First-principles data

PBEsol+D3(BJ) gives Si4N4SO (Cm) a calculated max. energy gap near E_F of 4.488 eV and a calculated occupied-unoccupied gap of 4.488 eV. HSE06@PBE gives lithium nitride hydride (Li4NH) (I4_1/a) a calculated max. energy gap near E_F of 3.156 eV and a calculated occupied-unoccupied gap of 3.156 eV. GGA-PBEsol gives the (10-10) surface of potassium magnesium antimonide (KMgSb) (P6_3mc) (d_slab = 8.3 Å) an E_vac − E_CBM of 1.87 eV. r²SCAN gives the neutral H interstitial (H_i) in CsCl-type LiHg (Li-rich limit, 32-atom supercell) a defect formation enthalpy ΔH_f of 0.55 eV. GGA-PBEsol gives RuAsP (Pmn2_1) an a-axis length of 2.913 Å, a lattice parameter b of 6.031 Å, a c lattice constant of 5.270 Å, a calculated density of 7.425 g/cm3, a mean nearest-neighbour distance of 2.335 Å and a minimum interatomic distance of 2.315 Å. Measurements on RuAsP (loellingite, Pnnm) find a density of 7.41 g/cm³ (298 K). GGA-PBEsol predicts that the (100) surface of InGa2PAs2 (Imm2) (6.1 Å film) has a surface energy γ of 0.71 J/m2. GGA-PBEsol predicts that Cu substituting for Mg in MgGaAlO4 (Imma) (1 in 4) has a total spin moment per cell of 0.999 μB and a largest atomic spin magnetic moment of 0.608 μB. r²SCAN predicts that the (11-20) surface of lead(II) sulfide (PbS) (P6_3mc) (d_slab = 6.2 Å) has an ionization potential (IP) of 5.19 eV. In the lab, PbS (Fm-3m) shows an ionisation energy of 5 eV (photoemission threshold).